{"formula": "Ru(10-11) surface", "case": "8.2 Å thick film", "xc": "r²SCAN+D3(BJ)-ATM", "mean density of states in a window of roughly ±0.2 eV centred on E_F [states/eV per atom]": 1.086}
{"formula": "ScVCr2O6", "sg": "R3", "case": "neutral Sc vacancy (Vac_Sc), supercell size: 40 atoms, reference: pure elements", "xc": "PBEsol", "energy of formation [eV]": 5.6}
{"formula": "SnFBr", "sg": "P21/m", "xc": "r²SCAN+rVV10", "V/N [A^3/atom]": 25}
{"formula": "ordered W1.5Mo0.5C", "sg": "P2/m", "case": "neutral H interstitial (H_i), supercell size: 36 atoms, reference: pure elements", "xc": "LDA", "remark": "doubtful: it includes the strain energy of another functional's geometry", "energy of formation [eV]": -0.1}
{"formula": "KTi3O6", "sg": "P21/m", "xc": "SevenNet-0 (machine-learned potential)", "V/N [A^3/atom]": 12}
{"formula": "Be2Nb3", "sg": "P4/mbm", "case": "Mn substituting for Nb (12-fold site), 1 in 18", "xc": "r2SCAN", "a-axis length [Å]": 6.455, "lattice constant c [Å]": 3.354, "mean dopant–neighbour distance over the 12 closest atoms [Å]": 2.753, "change in cell volume per atom [%]": -1.871}
{"formula": "Pt7Ag5", "sg": "Pmm2", "case": "Zn incorporated on the Pt sublattice (ZnPt) (site 1 of 5), site fraction 1/21", "xc": "MACE-MPA-0 (machine-learned potential)", "substitution energy E_sub [eV]": -0.7}
{"formula": "CsScHgF6", "sg": "P312", "case": "neutral O interstitial (O_i), supercell size: 27 atoms, reference: pure elements", "xc": "HSE06", "energy of formation [eV]": 2.4}
{"formula": "Ti2ZnAl3", "sg": "P63/mmc", "xc": "PET-OMAD-S (machine-learned potential)", "elastic modulus C44 [GPa]": 70.48, "isotropic Poisson ratio (VRH)": 0.215, "longitudinal wave velocity of the polycrystalline aggregate [km/s]": 7.031, "speed of sound (shear waves, polycrystal) [km/s]": 4.237, "θ_D from the mean sound velocity [K]": 562.0}
{"formula": "VPd3(0001) surface", "sg": "P63/mmc", "case": "8.8 Å thick film", "xc": "HISS", "remark": "doubtful: the cells may be in different spin or electronic states, so their differences needn't come from the stated change", "WF [eV]": 4.6}
{"formula": "Mn4ZnN3", "sg": "P63/mmc", "case": "Cd incorporated on the Zn sublattice (CdZn), 16.7% Cd substitution", "xc": "r2SCAN", "a-axis length [Å]": 2.948, "lattice constant c [Å]": 22.93, "mean dopant–neighbour distance over the 12 closest atoms [Å]": 2.872, "change in cell volume per atom [%]": 1.101}
{"formula": "CoPt2Ni(110) surface", "sg": "P4/mmm", "case": "3.8 Å thick film", "xc": "r2SCAN", "calculated band-gap energy [eV]": 0.0}
{"formula": "HfRh6Sn", "sg": "P4/mmm", "case": "Pb incorporated on the Sn sublattice (PbSn), site fraction 1/4", "xc": "r2SCAN", "substitution energy E_sub [eV]": 1.1}
{"formula": "HgTeSe2", "sg": "C2/m", "case": "2D sheet, 3-layer slab", "xc": "rVV10", "E_vac − E_VBM [eV]": 5.0}
{"formula": "Mg2SeI2", "case": "Cl incorporated on the Se sublattice (ClSe) in a sheet, site fraction 1/9", "xc": "HISS", "remark": "doubtful", "net spin magnetic moment per cell [Bohr magnetons]": 1}
{"formula": "BaHOBr(010) surface", "sg": "Pnma", "case": "10.8 Å thick film", "xc": "HSEsol+SOC", "remark": "doubtful: it includes the strain energy of another functional's geometry", "surface energy per unit area [J m-2]": 0.3}
{"formula": "ScRuNiZn", "sg": "F-43m", "case": "Hf incorporated on the Sc sublattice (HfSc), site fraction 1/8", "xc": "r²SCAN+SOC", "mean density of states in a window of roughly ±0.4 eV centred on E_F [states/eV per atom]": 0.601}
{"formula": "LiTiIrSn", "sg": "F-43m", "xc": "HSE06", "V/N [A^3/atom]": 15}
{"formula": "rocksalt PbTe", "sg": "Fm-3m", "case": "Au incorporated on the Pb sublattice (AuPb), site fraction 1/16", "xc": "LDA", "remark": "doubtful: it includes the strain energy of another functional's geometry", "substitution energy E_sub [eV]": 1.6}
{"formula": "RhIn4(001) surface", "sg": "P4/mmm", "case": "17.9 Å thick film", "xc": "r²SCAN+rVV10", "mean density of states in a window of roughly ±0.2 eV centred on E_F [states/eV per atom]": 0.459}
{"formula": "CaTiF6", "sg": "C2/m", "xc": "r2SCAN", "a-axis length [Å]": 10.09, "cell length b [Å]": 5.827, "lattice constant c [Å]": 5.826}
{"formula": "Al(10-10) surface", "sg": "R-3m", "case": "10.7 Å thick film", "xc": "PBEsol", "surface energy per unit area [J m-2]": 1.1, "experiment": "Al (fcc, Fm-3m): mean surface energy 1.1 J/m²"}
{"formula": "Ti3HfCN3", "sg": "Amm2", "case": "Zr incorporated on the Ti sublattice (ZrTi) (next to 1 C and 5 N), 16.7% Zr substitution", "xc": "WC", "mean density of states in a window of roughly ±0.4 eV centred on E_F [states/eV per atom]": 0.350}
{"formula": "CrWN2", "sg": "Cm", "case": "Mo incorporated on the W sublattice (MoW), site fraction 1/8", "xc": "PBEsol+DMFT", "long-time d-shell moment in the paramagnet (maximum over sites) [Bohr magnetons]": 2.391, "max. instantaneous d moment [Bohr magnetons]": 2.817}
{"formula": "La3Bi7", "sg": "Cmmm", "xc": "PBEsol", "softest optical mode frequency at q = 0 (negative if unstable) [1/cm]": 19.38}
{"formula": "Nb4VC5(110) surface", "sg": "C2/m", "case": "5.9 Å thick film", "xc": "PBEsol", "WF [eV]": 3.8}
{"formula": "HoAuPb", "sg": "F-43m", "xc": "r2SCAN", "magnetic moment per atom [μ_B/atom]": 1.2}
{"formula": "IrSn4", "case": "(100) film, about 13 Å thick, with Ge for the outermost Sn", "xc": "HSE06", "calculated band-gap energy [eV]": 0.0}
{"formula": "PbCo2F6", "sg": "P-31m", "xc": "PBEsol", "remark": "doubtful", "calculated largest spacing between adjacent energy levels near the Fermi level [eV]": 0.866}
{"formula": "Y5HfN6(010) surface", "sg": "C2/m", "case": "5.1 Å thick film", "xc": "HSE06", "WF [eV]": 2.2}
{"formula": "Y3Ru3Ga8", "sg": "C2/m", "case": "neutral Y vacancy (12-fold site), 28-atom cell, from the pure elements", "xc": "r2SCAN", "energy of formation [eV]": 4.2}
{"formula": "Ru7SSi8", "sg": "P1", "case": "far configuration", "xc": "PBEsol", "calculated energy of the lowest unoccupied state relative to the highest occupied state [eV]": 0.000}